Computed values

O2 on bare CoSi2(111) terminated by a Si-Co-Si trilayer, 0.91 intact molecules per nm² by r2SCAN+rVV10 (remark: at best metastable, as a reacted form is lower in r2SCAN+rVV10; a bond of the surface opens) => net Bader charge on the adsorbate -1.64 e, work function change on adsorption 0.32 eV, magnitude of the adsorbate's Hirshfeld spin moment 0.00 μB
a-SiO2 with an OH site density of 4.1 sites/nm², WF6 adsorbed on a full inhibitor layer of (dimethylamino)trimethylsilane (bound by SiMe3(NMe2) + H* → SiC3H9* + C2H7N; 2.8 per nm²), less one molecule per cell,, surface cell area 1.45 nm² by r2SCAN+rVV10 (remark: not checked against measurements; one patch of a glass that a learned potential made; the slab has a lower form) => molecular adsorption energy (negative if bound) -0.41 eV
InGaZnO4 (amorphous, 6.9 surface OH per nm²), surface O atom (bonded to 2 Zn, and to Al of the adsorbate; 0.1 Å below the adsorbate-free surface's top heavy atom) beside the adsorbed product of the step O-AlMeCl* + H2O → O-AlCl(OH)* + CH4 (earlier: AlMe2Cl monomer binds at O-H and loses Me as CH4), θ = 0.86 nm⁻² by PBEsol ΔSCF on r2SCAN+rVV10 geometries (remark: its lab check passed, but had no case like this; one small patch, and a learned potential made the glass; the surface is metastable, as it has a lower form; the product may have lower forms) => core-level O 1s binding energy (from the vacuum level of the adsorbate-free surface, calibrated to one measured line) 535.16 eV, core-level O 1s binding-energy shift (relative to the substrate's own line) 0.52 eV
tausonite (strontium titanium oxide), Cl_O center by r2SCAN with HSE06 band edges + a hydrogenic model with r2SCAN's band mass (remark: the host's gap is unsure; this method missed its lab check) => transition level above valence band (+1/0) 3.33 eV, transition level below conduction band (+1/0) 0.00 eV
Mo(C2H5)I3 adsorbed on Mo(110) by optB88-vdW//rev-vdW-DF2 (remark: the same calculation in rev-vdW-DF2 missed its lab check; some starts fell apart, so it may be short-lived) => formation energy (against Mo(s), CH4(g), HI(g) and H2(g)) -5.51 eV
CuAl2 (space group I4/mcm), interstitial P, under 1 bar each of PH3 and H2, if no compound forms by RPBE on rescaled r2SCAN geometries (remark: not checked against measurements) => log10 of the solubility in P atoms per host atom (100 °C) -11.8, log10 of the solubility in P atoms per host atom (400 °C) -6.1, log10 of the solubility in P atoms per host atom (800 °C) -3.3
FeI(CO)4 → Fe(CO)4 + I (gas phase) by B2GP-PLYP-D3(BJ)//ωB97X-D3(BJ) (remark: not checked against measurements; a ground state's spin is unsure; spin-contaminated) => bond dissociation energy at 0 K 2.36 eV
gas-phase reaction Rh(Me-amd)(cod) → Rh(Me-amd) + cod, Me-amd: N,N'-dimethylacetamidinato, cod: 1,5-cyclooctadiene by ωB97M-V//PBE0-D3(BJ) (remark: not checked against measurements; unsure, as CCSD(T) disagrees; a ground state's spin is unsure) => bond dissociation enthalpy at 298 K 346.7 kJ/mol, Gibbs energy of reaction at 298 K and 1 bar 282 kJ/mol, Gibbs energy of reaction at 500 K and 1 bar 237 kJ/mol, Gibbs energy of reaction at 700 K and 1 bar 193 kJ/mol
bare amorphous Al2O3 surface, bis(ethylcyclopentadienyl)ruthenium adsorbed on a full inhibitor layer of (dimethylamino)trimethylsilane (bound by SiMe3(NMe2) → SiC4H12N* + CH3*; 0.9 per nm²), surface cell area 1.11 nm² by HSE06-D3(BJ)//r2SCAN+rVV10 (remark: not checked against measurements; one patch of a glass that a learned potential made) => molecular adsorption energy (negative if bound) -1.39 eV
Si (silicon) (space group Fd-3m, #227), interstitial Au at the coherent twin boundary on (111), q = +1, with respect to the lowest-energy site in the bulk by r2SCAN (VASP) (remark: not checked against measurements) => site energy (0.0 Å from the fault's middle, beside 6 Si, the lower of its 2 distinct values) -0.033 eV, site energy (0.0 Å from the fault's middle, beside 6 Si, the higher of its 2 distinct values) 0.073 eV, site energy (1.4 Å from the fault's middle, beside 6 Si) -0.147 eV, site energy (2.9 Å from the fault's middle, beside 4 Si) 0.144 eV, site energy (3.1 Å from the fault's middle, beside 6 Si) -0.029 eV, site energy (3.6 Å from the fault's middle, beside 4 Si) 0.149 eV
gas-phase DEA pathway of V(OH)3 with V(OH)2⁻ as the ionic fragment and OH as the neutral fragment by r2SCAN-D4//ωB97X-D3(BJ) (remark: not checked against measurements; a ground state's spin is unsure) => thermochemical threshold energy at 0 K 3.96 eV
clean (010) face of orthorhombic NiSi (Pnma, shortest axis b), surface Si atom (bonded to 4 Ni and Si, and to Si of the adsorbate; 0.1 Å above the adsorbate-free surface's top heavy atom) beside intact adsorbed SiH3Cl, θ = 0.89 nm⁻² by r2SCAN+rVV10 (remark: the thin slab distorts; the surface is metastable, as it has a lower form; partly dissociated, with a bond stretched by over 18%; at best metastable, as a reacted form is lower) => shortest bond length Si-Ni 2.27 Å, longest bond length Si-Ni 2.42 Å, bond length Si-Si 2.49 Å, bond length Si-Si (to the adsorbate) 2.34 Å
amorphous Si2N2O surface model with NH2, OH and NH groups at respective areal densities of 1.7, 3.4 and 3.4 nm⁻², reaction N-H* + MoCl5 → N-MoCl4* + HCl, surface cell area 1.18 nm² by optB88-vdW//r2SCAN+rVV10 (remark: r2SCAN+rVV10 missed its lab check on barriers; its edge-sharing tetrahedra may be unusually reactive; one patch of a glass that a learned potential made; the slab has a lower form) => transition-state energy (relative to the separated reactants) -0.51 eV
elementary step SiClOCH(CH2N(CH3)2)(CH3)* → SiCl* + dmap* over Si-terminated NiSi2(111), dmap: 1-dimethylamino-2-propoxide by rev-vdW-DF2 (remark: this method missed its lab check) => activation barrier from the adsorbed reactant 0.19 eV
amorphous In-Ga-Zn oxide (In:Ga:Zn = 3:1:1), O atom (neighbours Zn at 1.97 Å (which has 4 O), In at 2.14 Å (6 O), In at 2.31 Å (6 O), In at 2.51 Å (6 O)), defect-free, quenched sample 1, 1 eV broadening, energy scale calibrated to ZnO's measured peak by r2SCAN with a full core hole (remark: such values missed their lab check; a learned potential made the glass) => onset of the O K-edge absorption (where the cross-section reaches 0.25 Mb) 531.02 eV, centroid of the O K-edge absorption (over 528 to 548 eV) 538.11 eV, peak energy of the O K-edge absorption (1st of 2 peaks) 533.4 eV, peak energy of the O K-edge absorption (2nd of 2 peaks) 538.9 eV
gaseous RhFCl2⁻, quartet, anion of: dichlorofluororhodium by ωB97M-V//ωB97X-D3(BJ) (remark: a ground state's spin is unsure) => electronic energy of the doublet relative to the quartet -0.04 eV
Ta on the W sublattice in 2D Janus WSSe (2H, free-standing monolayer) by r2SCAN+rVV10 (remark: depends on the cell's size; such values missed their lab check) => transition level above valence band (+1/0) -0.27 eV, transition level below conduction band (+1/0) 2.12 eV, transition level relative to the vacuum level (+1/0) -5.94 eV
GaAs (gallium(III) arsenide) (space group F-43m, #216), Ga on As's site at the As core of the 90° Shockley partial, Burgers vector 1/6⟨112⟩, line along ⟨110⟩, glide plane (111), core structure: glide set, with the double-period reconstruction, one defect per 16.0 Å of line by DFT (r2SCAN) => distance from Ga to its nearest atom (at the core, charge -2) 2.36 Å, Löwdin charge of Ga (at the core, charge -2) -0.16 e, distance of its best site from the core's centre (charge -2) 0.7 Å, excess Voronoi volume of its best site in the clean core (charge -2) 2.9 %
(10-12)[1-210] symmetric tilt grain boundary in hcp Ru, pulled along its normal at 0 K with the lateral lattice held, 32-site bicrystal 2.7 Å across at its narrowest with boundaries 13 Å apart by DFT (r2SCAN) (remark: not checked against measurements; too small to tell from the scatter between runs) => change in the ideal tensile strength from the perfect crystal's (that being pulled the same way in its smallest cell) -9.0 %
one W atom on free-standing monolayer 1H-WS2 with two S vacancies, one in each face and as close as they can be by RPBE on r2SCAN+rVV10 geometries (remark: the same calculation in r2SCAN+rVV10 missed its lab check) => binding energy (at its deepest site, against the free atom, positive if bound) 3.79 eV, energy relative to the free atom (at the transition state for passing through) -0.36 eV, energy relative to an adatom on the pristine sheet (at its deepest site) -2.98 eV, energy relative to an adatom on the pristine sheet (at the transition state for passing through) 0.45 eV
aqueous conversion of [Co(C5H7O2)(H2O)4]²⁺ (octahedral, quintet, ligand bound by 2 carbonyl O) to [Co(C5H7O2)(H2O)4]²⁺ (octahedral, singlet, ligand bound by 2 carbonyl O), ligand, in any protonation state: acetylacetonate by LC-ωPBE-D3(BJ)/SMD//B3LYP-D4 with no outer waters (remark: not checked against measurements; a ligand is largely a radical, so the oxidation state is only formal) => standard Gibbs energy change at 25 °C 32.7 kJ/mol
amorphous WO3 slab with a surface OH density of 4.1 per nm², modeling the native oxide on tungsten, reaction HfCp(NMe2)3 → Hf(C5H5)(NMe2)2* + NMe2* (HfCp(NMe2)3 = (cyclopentadienyl)tris(dimethylamido)hafnium), surface cell area 1.46 nm² by rev-vdW-DF2//r2SCAN+rVV10 (remark: not checked against measurements; one patch of a glass that a learned potential made) => reaction energy (from the separated reactants to the adsorbed products) -1.57 eV
gas-phase dissociation MoOCl(NMe2) → MoCl(NMe2) + O by ωB97M-V//ωB97X-D3(BJ) (remark: not checked against measurements; a ground state's spin is unsure) => bond dissociation energy at 0 K 6.44 eV
isolated V atom on substrate-free 1T-PtSe2 single layer with a cross-layer Se vacancy pair on nearest-neighbour top and bottom sites by RPBE on r2SCAN+rVV10 geometries (remark: not checked against measurements; may not be converged; a trap on the path costs more to leave; leaving the opening costs more) => barrier to pass through the sheet from where it lands 0.41 eV
HCl on the (101) face of fluorinated anatase TiO2 with 5.2 terminal F and 5.2 bridging F per nm², 0.86 intact molecules per nm² by HSE06-D3//r2SCAN+rVV10 (remark: not checked against measurements) => adsorption energy (negative if bound) -0.24 eV
interstitial O near the interface of amorphous SiO2 on amorphous InGaZnO4, 3.2 Å into the amorphous InGaZnO4 from interface 2, bonded to 2 In + 1 O at charge +1, bonded to 3 In + 1 Zn at charge -2, Fermi level at the VBM of amorphous InGaZnO4, against O2 molecules by HISS (remark: one site in one model; not checked against measurements) => formation energy (charge -1) 4.25 eV, formation energy (charge -2) 6.27 eV
interstitial Ru atom in sp²-bonded a-BN, averaged over the lowest-energy site in each cell by PBEsol on r2SCAN geometries (remark: not checked against measurements; the glass is a bond-switching model; this method may prefer other sites) => transition level above valence band (+1/0) 0.78 eV, transition level above valence band (0/-1) 1.34 eV
TiB (space group Pnma), r2SCAN structure, axes b < c < a by DFT (r2SCAN) => ballistic conductance per area (across the (111) plane) 0.851 ×10¹⁵ S/m²
gas-phase reaction MoCp2H2 + H2 → MoCpH3 + CpH by transition-state theory on ωB97M-V//PBE0-D3(BJ) (remark: not checked against measurements; the saddle lies below the separated products; unsure, as CCSD(T) disagrees; a ground state's spin is unsure; the products need a change of spin; oxidative addition wasn't searched) => log10 of the rate per molecule in s⁻¹ under 100 Pa of the co-reactant (200 °C) -22.8, log10 of the rate per molecule in s⁻¹ under 100 Pa of the co-reactant (300 °C) -16.7, log10 of the rate per molecule in s⁻¹ under 100 Pa of the co-reactant (400 °C) -13.3
otherwise H-covered Si(110), reaction PH3(g) → PH2* + H* (dissociative adsorption; PH2 goes to the Si atom and H to the Ge atom) at two bonded surface atoms (bare Si and bare Ge), 1.25 nm² cell by transition-state theory on HSE06-D3(BJ)//r2SCAN+rVV10 with a ωB97M-V cluster correction (remark: r2SCAN+rVV10 missed its lab check on barriers) => log10 of the rate of crossing the barrier in s⁻¹ (from the gas at 1 Torr, per free site, 400 °C) 2.2, log10 of the rate of crossing the barrier in s⁻¹ (from the gas at 1 Torr, per free site, 600 °C) 2.2, log10 of the rate of crossing the barrier in s⁻¹ (from the gas at 1 Torr, per free site, 800 °C) 2.2, log10 of the rate of crossing the barrier in s⁻¹ (from the gas at 1 Torr, per free site, 1000 °C) 2.3, log10 of the rate constant of crossing the barrier in s⁻¹ (from the adsorbed state, 400 °C) 5.6, log10 of the rate constant of crossing the barrier in s⁻¹ (from the adsorbed state, 600 °C) 7.2
amorphous SiO2 (OH/Si = 1/6, modeled as Si36O75H6), one HF molecule, at the bottleneck of one simulation cell, within a ring of 9 Si and 9 O, centered 2.14 Å from the nearest atom of the unperturbed glass, shortest contact H···O 1.54 Å by r2SCAN+rVV10 (remark: not checked against measurements; the glass is a bond-switching model) => barrier to permeation (highest point of the easiest path through the glass, relative to the free gas) 0.26 eV, barrier to diffusion (highest point of the easiest path through the glass, relative to the lowest site) 0.82 eV, zero-point correction to the barrier to permeation 0.09 eV
Al(hfac)(CH3) adsorbed on Rh(111), hfac: hexafluoroacetylacetonate by rev-vdW-DF2 => shortest bond from adsorbate Al to surface Rh 2.61 Å, shortest bond from adsorbate O to surface Rh 2.15 Å, shortest bond from adsorbate C to surface Rh 2.14 Å, Al-C bond length within the adsorbate 1.95 Å, longest Al-O bond length within the adsorbate 1.86 Å, longest O-C bond length within the adsorbate 1.40 Å